Simulation summary

monoclinic ZrO₂ (P2₁/c, no. 14), Co atom occupying a Zr lattice site (CoZr), M_tot = 4 μ_B at q = -1, M_tot = 3 μ_B at q = -2 / DD-r2SCAN / mass-weighted displacement ΔQ between the charge states (-1/-2) 1.99 amu^½ Å / largest displacement of an atom between the charge states (-1/-2) 0.19 Å
gas-phase reaction SiH3(NEt2) + HF → SiH2F(NEt2) + H2 / transition-state theory on r2SCAN-D4//PBE0-D3(BJ) (remark: not checked against measurements; the barrier from the reactants' complex may be much higher) / log10 of the rate per molecule in s⁻¹ under 100 Pa of the co-reactant (200 °C) -6.5 / log10 of the rate per molecule in s⁻¹ under 100 Pa of the co-reactant (300 °C) -5.0 / log10 of the rate per molecule in s⁻¹ under 100 Pa of the co-reactant (400 °C) -3.9